Crystal & Space group & Functional & Result \\
\hline
C16H18Br2N2Zn & P21/m & r²SCAN + SOC & valence spin splitting 0.00 meV; valence spin splitting coefficient α 0.00 eV Å; conduction spin splitting 0.00 meV; conduction spin splitting coefficient α 0.00 eV Å \\
orthorhombic Ca₆Zn₂Al & Immm, No. 71 & DFT (r2SCAN) & volume 30.9 Å³/atom \\
tetragonal LaMgSb₂ & P4/nmm, No. 129 & r²SCAN+rVV10 & mean Bader basin volume (La) 24.4 Å³; mean Bader basin volume (Mg) 7.4 Å³; mean Bader basin volume (Sb) 39.9 Å³ \\
tetragonal GdLu(PO₄)₂ & I4̄m2, No. 119 & DFT (r2SCAN) & distance to the next conduction band of its spin 0.00 eV; distance to the conduction bottom of the other spin 1.29 eV; hole mass 3.4 m_e; hole density of states mass 4.6 m_e; effective density of valence states at 300 K 2.5e+20 per cm³; distance to the next valence band of its spin 0.00 eV \\